Calculated properties

crystal; symmetry; method; formation energy [eV atom⁻¹]
MoNi5; P-62m; PET-OMat-S (machine-learned potential); -0.06